According to r2SCAN, a Zn atom (neighbours O at 1.95, 1.99, 2.05 and 2.13 Å; H at 1.69 Å; nearest metal Ga at 2.89 Å; 1.69 Å from the defect) at interstitial H (charge -1; as H on metal; nearest metals Zn at 1.7 Å, In at 1.8 Å, Ga at 2.9 Å, Zn at 3.0 Å and In at 3.2 Å) in am-InGaZnO4 (remark: not checked against measurements; a learned potential made the glass; usually not the lowest form at this charge; includes a lasting rearrangement of the glass; without the cell's charged background, about 0.2 eV higher per unit of positive charge; with the core hole its sign may differ) has a Zn 1s binding energy shift in the initial-state approximation, relative to the Zn mean in the pristine film of -0.24 eV and a defect-induced initial-state shift in the Zn 1s binding energy of the same atom of -0.34 eV.